Calculations on Na2Al2As3 [P21/c] (-2.4% biaxial strain in the (010) plane) with HSE06 yield a longest distance from Al to its first shell of neighbours of 2.563 Å and a strain normal to the (010) plane of 1.269 %.